NH<sub>3</sub> attack on a SiH<sub>2</sub>(GeH<sub>3</sub>)-GeH<sub>3</sub> cluster representing SiGe with Si–Ge bond rupture in aqueous medium (reactants plus 3 explicit H2O, etchant conc. 1 M, direct non-adduct route) was studied in PBE0-D3(BJ)/SMD//B3LYP-D4 (remark: this method missed its lab check; no saddle was found, so a constrained structure stands in for it), where its ΔG(TS1) vs. separated reactants (Si-N forms, Si-Ge breaks, 25 °C) equals 122.3 kJ mol⁻¹.
Within PBE0-D3(BJ)/SMD//B3LYP-D4, the aqueous cleavage of the Si-O bond of Si(OSi(OH)3)F2-OSi(OH)3 (a cluster model of SiO2) by H3PO4 (3 further explicit waters, etchant at 1 mol/L, associative path) (remark: this method missed its lab check; in ωB97M-V/SMD it lies below a neighboring minimum, so is no barrier from that side) is found to have a ΔG‡(TS1) vs. separated reactants (Si–O formation, 25 °C) of 17.9 kJ mol⁻¹.
the aqueous cleavage of the Si-H bond of Si(GeH3)2F-H (a cluster model of SiGe) by HF2⁻ (3 further explicit waters, etchant at 1 mol/L, associative path) was studied in PBE0-D3(BJ)/SMD//B3LYP-D4 (remark: this method missed its lab check; no saddle was found, so a constrained structure stands in for it), where its first transition-state free energy with respect to infinitely separated reactants (silicon–fluorine bond formation and hydrogen transfer, 25 °C) equals 30.4 kJ mol⁻¹.
the aqueous oxidation of the Si-Ge bond of SiH(GeH3)(OH)-GeH3 (a cluster model of SiGe) by H2O2 (3 further explicit waters, etchant at 1 mol/L, multistep oxidation) was studied in ωB97M-V/C-PCM//B3LYP-D4 (remark: this method missed its lab check; in ωB97M-V/SMD it lies below a neighboring minimum, so is no barrier from that side), where its first transition-state free energy with respect to infinitely separated reactants (silicon–oxygen bond formation and hydrogen transfer, 25 °C) equals 74.1 kJ mol⁻¹ and its Gibbs free energy change from the isolated reactants to the second transition state (hydrogen transfer) at 25 °C equals 73.0 kJ mol⁻¹.
Within ωB97M-V/C-PCM//B3LYP-D4, the reaction of aqueous HF with Si(GeH<sub>3</sub>)(SiH<sub>3</sub>)<sub>2</sub>-H (a cluster model of SiGe) that breaks the Si-H bond (3 additional explicit H₂O, etchant at 1 mol L⁻¹, associative reaction path) (remark: this method missed its lab check; in ωB97M-V/SMD it lies below a neighboring minimum, so is no barrier from that side) is found to have a relative Gibbs free energy of TS1 (Si-F bond forming and 2 H transfers, 25 °C, separated reactants set to zero) of 89.2 kJ mol⁻¹.
Within ωB97M-V/C-PCM//B3LYP-D4, the aqueous oxidation of the Si-Ge bond of Si(GeH3)(OH)2-GeH3 (a cluster model of SiGe) by HOCl (3 further explicit waters, etchant at 1 mol/L, multistep oxidation) (remark: this method missed its lab check; in ωB97M-V/SMD it lies below a neighboring minimum, so is no barrier from that side) is found to have a first transition-state free energy with respect to infinitely separated reactants (silicon–oxygen bond formation and hydrogen transfer, 25 °C) of 70.4 kJ mol⁻¹.
Within LC-ωPBE-D3(BJ)/SMD//B3LYP-D4, aqueous-phase oxidation by peroxyacetic acid of the Si-Si bond in silicon modeled as a SiH<sub>2</sub>(OH)-SiH<sub>3</sub> cluster (1 M etchant, +3 explicit H2O, multi-step oxidation) (remark: this method missed its lab check; in ωB97M-V/SMD it lies below a neighboring minimum, so is no barrier from that side) is found to have a relative Gibbs free energy of TS1 (Si-O bond forming and 2 H transfers, 25 °C, separated reactants set to zero) of 64.6 kJ mol⁻¹.
Within LC-ωPBE-D3(BJ)/SMD//B3LYP-D4, the oxidation of the Ge–Si bond in the SiGe cluster model Ge(SiH<sub>3</sub>)(OH)<sub>2</sub>-SiH<sub>3</sub> by HO<sub>2</sub>⁻ in water (1 M etchant, +3 explicit H2O, multi-step oxidation) (remark: this method missed its lab check; no saddle was found, so a constrained structure stands in for it) is found to have a ΔG‡(TS1) vs. separated reactants (Ge–O formation, 25 °C) of 26.8 kJ mol⁻¹.